Computed values

formula  symmetry  functional  calculated band gap [eV]
Sr2CoAsN  P4/mmm  HSE06  0.00